DFT results

Formula & Case & Theory & Remark & Vacuum level at the polarization's positive face minus that at its negative face [eV] \\
\hline
a free-standing (001) film of 6 cation layers cut from polar orthorhombic (Pca21) ZrO2 & polar axis c, with 1 NH3 taken up on each face per 27 Å² cell, faces named by its polarization as cut & PBEsol on r2SCAN+rVV10 geometries & not checked against measurements; the film left that phase as it relaxed, and what it became depends on the search; sensitive to the arrangement of H & 0.00 \\
isolated slab with 8 metal-atom layers built from bulk ferroelectric Pca21 HfO2 in the (011) orientation & polar axis c, with 1 × (O²⁻ added on the positive face and O²⁻ taken off on the negative face) per 37 Å² cell & LDA on r2SCAN+rVV10 geometries & not checked against measurements; it may have no barrier to the lower form; only metastable & 1.52 \\
a free-standing (001) film of 6 cation layers cut from polar orthorhombic (Pca21) Hf0.5Zr0.5O2 & polar axis c, Hf and Zr in alternate planes, with 2 H2O taken up on each face per 26 Å² cell, faces named by its polarization as cut & PBEsol on r2SCAN+rVV10 geometries & not checked against measurements; the film left that phase as it relaxed, and what it became depends on the search; sensitive to the arrangement of H & 0.00 \\